First-principles data

DFT (PBEsol) predicts that CaIr2B2 in Fddd, no. 70 has a room-temperature resistivity of 33.9 μΩ·cm.

PET-OMAD-S (machine-learned potential) predicts that NaAgLiRhH6 in F-43m, no. 216 has a formation energy from the elements of -0.22 eV/atom.

DFT (PBEsol) predicts that Ti3VGa2N2 in P3m1, no. 156 has a C33 of 315.3 GPa, a C44 of 134.9 GPa, a Poisson's ratio (Voigt–Reuss–Hill average) of 0.223, a polycrystalline P-wave velocity of 7.471 km s⁻¹, a polycrystalline transverse sound velocity of 4.461 km s⁻¹ and an elastic Debye temperature θ_D of 636.5 K.

B1WC predicts that HfZrSnSe6 in P312, no. 149 ((0001) in-plane biaxial strain of -0.5%) has a calculated lowest direct band-gap energy E_dir of 1.030 eV.